PBE0-D3(BJ) predicts that the gas-phase reaction Sr(hfac)2 → Sr(hfac) + hfac (hfac: hexafluoroacetylacetonato) has a Sr-O bond length to the leaving ligand in the reactant of 2.392 Å, a total WMBO to the leaving ligand of 0.26, an atoms-in-molecules (AIM) charge on the leaving ligand in the reactant of -0.87 e and an electronic dissociation energy with fragments kept at their geometries in the reactant of 563 kJ mol⁻¹.